MoO2(acac)2 adsorbed on Mo(321) precovered with 5.4 CH3 per nm² (1.67 nm² cell, acac: acetylacetonate) was studied in rev-vdW-DF2 (remark: the layer rearranges into a higher form than its reference, and a lower one may exist; the search may have missed a lower arrangement of the layer), where its maximum C-O bond length within the adsorbate equals 1.39 Å.